formula  space group  system  method  remark  result
InAlNSb  Pmm2, orthorhombic  -  PET-OMat-S (machine-learned potential)  doubtful: it relaxed to a cell whose proportions differ from the given one's by over 8%  frequency of the lowest Γ-point optical mode (negative values denote imaginary frequencies) 53.39 cm-1
LaSO  Cmce, orthorhombic  +0.75% strain applied along the [100] axis  r2SCAN  -  frequency of the lowest Γ-point optical mode (negative values denote imaginary frequencies) 103.4 cm-1
CdZn3S4  Amm2, orthorhombic  -  PBEsol  -  frequency of the lowest Γ-point optical mode (negative values denote imaginary frequencies) 20.47 cm-1
BaPd5  P6/mmm, hexagonal  -  PET-OMAD-S (machine-learned potential)  -  frequency of the lowest Γ-point optical mode (negative values denote imaginary frequencies) 63.55 cm-1
W4S3O5  -  sheet  PBEsol  -  frequency of the lowest Γ-point optical mode (negative values denote imaginary frequencies) 152.1 cm-1
Cd2HgS3  Imm2  -2.25% biaxial strain in the (001) plane, other dimensions held  MACE-MPA-0+D3(BJ) (machine-learned potential)  -  frequency of the lowest Γ-point optical mode (negative values denote imaginary frequencies) 21.89 cm-1
Zr2NbCN2  P-3m1, trigonal  -  PET-OMat-S (machine-learned potential)  -  frequency of the lowest Γ-point optical mode (negative values denote imaginary frequencies) 129.0 cm-1
BiScAl2O6  I-42m, tetragonal  -  PBEsol  -  frequency of the lowest Γ-point optical mode (negative values denote imaginary frequencies) -222.8 cm-1
magnesium bromide  -  two-dimensional crystal  PET-OMat-S (machine-learned potential)  -  frequency of the lowest Γ-point optical mode (negative values denote imaginary frequencies) 86.41 cm-1
MoTaTe4  P-6m2, hexagonal  -  rVV10  -  frequency of the lowest Γ-point optical mode (negative values denote imaginary frequencies) 20.64 cm-1
FeCo2Pt  Cm, monoclinic  -  SevenNet-l3i5 (machine-learned potential)  -  frequency of the lowest Γ-point optical mode (negative values denote imaginary frequencies) 38.60 cm-1
Sc2Se2Te  R3m  -  MACE-MPA-0+D3(BJ) (machine-learned potential)  -  frequency of the lowest Γ-point optical mode (negative values denote imaginary frequencies) 62.74 cm-1
Lu2TiAlO6  Fm-3m  -  SevenNet-l3i5 (machine-learned potential)  -  frequency of the lowest Γ-point optical mode (negative values denote imaginary frequencies) -322.7 cm-1
cubic ZrO2  Fm-3m  -  PBE  -  frequency of the lowest Γ-point optical mode (negative values denote imaginary frequencies) 218.5 cm-1
NiAs-type manganese selenide  -  +0.5% strain applied along the [1-100] axis  PET-OMat-S (machine-learned potential)  -  frequency of the lowest Γ-point optical mode (negative values denote imaginary frequencies) 126.5 cm-1
cubic cesium lead fluoride  Pm-3m, cubic  -  PET-OMAD-S (machine-learned potential)  -  frequency of the lowest Γ-point optical mode (negative values denote imaginary frequencies) -53.32 cm-1
TlAlPAs  Pmm2, orthorhombic  -  PBEsol  -  frequency of the lowest Γ-point optical mode (negative values denote imaginary frequencies) 58.84 cm-1
wurtzite boron phosphide  -  under biaxial strain of +0.5% in the (0001) plane  PBE  -  frequency of the lowest Γ-point optical mode (negative values denote imaginary frequencies) 214.7 cm-1
BaHfO2S  P4/mmm, tetragonal  -  CHGNet 0.3.0 (machine-learned potential)  -  frequency of the lowest Γ-point optical mode (negative values denote imaginary frequencies) -95.51 cm-1
Ba2ZrTiO6  Fm-3m, cubic  under an applied pressure of 7.5 GPa  PBE  -  frequency of the lowest Γ-point optical mode (negative values denote imaginary frequencies) 110.6 cm-1; ε∞ (isotropic average) 5.602; mean long-wavelength refractive index 2.367; ne − no 0.000
indium monoselenide  -  two-dimensional crystal, biaxially strained in plane by +2%  LDA  -  frequency of the lowest Γ-point optical mode (negative values denote imaginary frequencies) 36.92 cm-1
Hg2SeTe  P3m1, trigonal  +3% axial strain along [11-20] at fixed cross-section  Stillinger-Weber (force field)  -  frequency of the lowest Γ-point optical mode (negative values denote imaginary frequencies) 40.88 cm-1
KLaHf2O6  P4/mmm, tetragonal  -  MACE-MPA-0 (machine-learned potential)  -  frequency of the lowest Γ-point optical mode (negative values denote imaginary frequencies) -68.70 cm-1
MgSc6HfO12  C2, monoclinic  -  SevenNet-l3i5 (machine-learned potential)  -  frequency of the lowest Γ-point optical mode (negative values denote imaginary frequencies) 35.59 cm-1